Simulation summary

- amorphous SiO2 with one added Sb atom, charge state 0, averaged over cells: r2SCAN+rVV10 on r2SCAN geometries (remark: not checked against measurements; a learned potential made the glass) activation barrier for moving 10 Å from the ground-state site 1.62 eV
- amorphous Hf2Si2O5N2 with one added Cu atom, charge state +1, averaged over cells: HSE06 on r2SCAN geometries (remark: not checked against measurements; a learned potential made the glass) activation barrier for moving 10 Å from the ground-state site 1.49 eV